Computed values

r2SCAN predicts that an O atom (bonded to 1 Ga and 3 Zn; 3.87 Å from the defect) at an O vacancy (charge 0; the missing O was bonded to 2 Ga and 1 Zn; nearest metals Ga at 1.4 Å, Zn at 1.9 Å, Ga at 2.0 Å, Ga at 3.3 Å and Ga at 3.4 Å) in a-GaZnO (Ga:Zn = 1:1) (remark: not checked against measurements; a learned potential made the glass; with the core hole its sign may differ) has an O 1s binding energy shift in the initial-state approximation, relative to the O mean in the pristine film of 0.57 eV and an initial-state chemical shift of the O 1s XPS binding energy from the same atom's defect-free value of -0.03 eV.
PBE0-D3(BJ)/SMD//B3LYP-D4 gives the oxidation reaction of SiH(GeH₃)₂-GeH₃ (cluster representation of SiGe) at its Si–Ge bond with the aqueous H₂O₂/F⁻ system (3 additional explicit water molecules, 1 M preassociated etchant, stepwise oxidation) (remark: this method missed its lab check; the change with temperature is unreliable; ωB97M-V's barriers for Ge and SiGe are far above those from measured etch rates) a log10 of the Eyring rate constant per bond (s⁻¹) at 80 °C and 1 M preassociated etchant of -3.1.
r2SCAN gives an O atom (bonded to 3 In and 1 Zn at 2.08 to 2.30 Å) in amorphous In-Ga-Zn oxide (In:Ga:Zn = 4:1:1) (defect-free, quenched sample 5) (remark: such values missed their lab check; a learned potential made the glass) a nuclear quadrupole coupling constant C_Q of ¹⁷O of 1.56 MHz and an asymmetry η_Q of the quadrupole coupling tensor of 0.49.
r2SCAN+rVV10 predicts that the etch step (*Ge)2GeH2 → the surface without it + GeH2(g) (GeH2 leaving; once the site has reacted with 1 H2) on Ge(111) with a monolayer of H (one on each outermost Ge atom) (1.25 nm² surface cell) (remark: includes the relief of any strain from the step before) has a change in perpendicular dipole moment per cell from the starting surface to the end of the step (positive towards the vacuum, any evolved gas removed) of -0.02 e Å.
r2SCAN gives an O atom (neighbours Ga at 1.84 Å (which has 4 O), In at 2.12 Å (4 O), In at 2.18 Å (5 O); 3.22 Å from the defect) at an O vacancy with one H 2.3 Å away (charge 0; as H on metal; the missing O was bonded to 4 In; the metals nearest to the vacant site are In at 1.9 Å, In at 2.3 Å, In at 2.6 Å, In at 2.8 Å and In at 3.5 Å) in a-InGaZnO (In:Ga:Zn = 2:1:1) (remark: not checked against measurements; a learned potential made the glass; this form is never the stable one in HSE06) a ¹⁷O isotropic hyperfine coupling constant of -60.0 MHz, a smallest-magnitude principal value of the ¹⁷O hyperfine tensor of -50.3 MHz, an intermediate-magnitude principal value of the ¹⁷O hyperfine tensor of -50.5 MHz and a principal ¹⁷O HFCC (largest in magnitude) of -79.2 MHz.
PBEsol predicts that Hf₀.₅Zr₀.₅O₂:(Zn,W) in the polar Pca2₁ phase, on 3.12% and 3.12% of cation sites respectively (σ = 0, one Hf₁₅Zr₁₅ZnWO₆₄ SQS supercell, coherent polarization reversal with polar/spacer layer exchange) (remark: not checked against measurements; another path to the same state is lower) has a switching barrier E_b of 77.6 meV per formula unit.
HSE06 on r2SCAN geometries gives a Ga atom (bonded to 4 O at 1.81 to 1.90 Å) in a-InGaZnO (In:Ga:Zn = 3:2:1) (defect-free, melt-quenched sample 3) (remark: such values missed their lab check; a learned potential made the glass; the sign means little, as η is near 1) a C_Q (e²qQ/h) of ⁷¹Ga of -14.2 MHz.
r2SCAN predicts that the Sb_Si defect near the polar-face SiO₂/4H-SiC interface (1.3 Å into the 4H-SiC from interface 2, the C face, (000-1), of 4H-SiC against SiO2, at a site bonded to 4 C, Fermi level at the VBM of 4H-SiC, against rhombohedral Sb and Si) (remark: one site in one model; not checked against measurements) has an E_form(q = +1) of 2.49 eV and an E_form(q = 0) of 5.55 eV.